{"formula": "Cs2Pt3Te4", "sg": "Fmmm", "xc": "HSE06", "calculated min. direct gap [eV]": 1.976, "hole eff. mass (directional harmonic avg.) [m₀]": 0.715}
{"formula": "HfZrC", "sg": "P3m1", "case": "(11-20)-oriented surface, film thickness 6.5 Å", "xc": "SevenNet-l3i5 (machine-learned potential)", "surface energy per unit area [J m-2]": 1.9}
{"formula": "TiMnFeCo", "sg": "F-43m", "xc": "SevenNet-0 (machine-learned potential)", "compression modulus [GPa]": 133}
{"formula": "Ti4CuGaN2", "sg": "P-6m2", "xc": "GAM", "D(E) averaged from about 0.4 eV below to about 0.4 eV above E_F [states/eV per atom]": 0.575}
{"formula": "Ba2ZnReO6", "sg": "Fm-3m", "case": "V_Ba (q = 0) center, 40-atom cell, chemical potentials of the pure elements", "xc": "MACE-MPA-0 (machine-learned potential)", "defect formation energy [eV]": 3.8}
{"formula": "RbScGeBr6", "sg": "P312", "case": "(11-20) surface, 10.5 Å film", "xc": "sX-LDA", "electron affinity χ [eV]": 3.3}
{"formula": "CuGeSiP3", "sg": "Cm", "xc": "r2SCAN", "lattice parameter a [Å]": 12.36, "lattice parameter b [Å]": 3.731, "cell length c [Å]": 5.319, "density [g/cm^3]": 3.854, "mean nearest-neighbour distance [Å]": 2.249, "conventional-cell β [°]": 115.4}
{"formula": "Cu2HgSiS2Se2", "sg": "Fmm2", "case": "In substituting for Si, 1 in 4", "xc": "LDA", "remark": "doubtful: it includes the strain energy of another functional's geometry", "substitution energy E_sub [eV]": 0.6}
{"formula": "Ti3Zn2O", "sg": "P4132", "case": "(001) surface, 8.4 Å film", "xc": "WC", "remark": "doubtful: it includes the strain energy of another functional's geometry", "surface energy per unit area [J m-2]": 2.5}
{"formula": "ZrNbZn6", "sg": "P4/mmm", "xc": "vdW-DF-cx", "D(E) averaged from about 0.4 eV below to about 0.4 eV above E_F [states/eV per atom]": 0.540}
{"formula": "Cr2Hf2C3", "sg": "C2/m", "case": "(001) surface, 14.5 Å film", "xc": "PBEsol", "net magnetization [Bohr magnetons per atom]": 0.2}
{"formula": "Ti4SnN2O", "sg": "P-6m2", "xc": "PBEsol", "formation enthalpy [eV per atom]": -1.7}
{"formula": "La4YLuO9", "sg": "Cm", "case": "neutral La vacancy (site 3 of 4), 30-atom cell", "xc": "r2SCAN", "total magnetic moment per cell [μB]": 3, "largest on-site spin moment [μB]": 0.627}
{"formula": "Ni2Ag2In5Bi", "sg": "P3m1", "case": "(11-20) surface, 4.5 Å film", "xc": "LDA", "remark": "doubtful: it includes the strain energy of another functional's geometry", "surface energy per unit area [J m-2]": 0.7}
{"formula": "Hf3Sn2S3Se7", "sg": "P3m1", "case": "S_Sn (q = 0) center (site 2 of 2), 45-atom cell, chemical potentials of the pure elements", "xc": "rVV10", "defect formation energy [eV]": 1.7}
{"formula": "Y2Sc4Sn3O2", "sg": "I4/mmm", "xc": "HISS", "D(E) averaged from about 0.4 eV below to about 0.4 eV above E_F [states/eV per atom]": 0.422}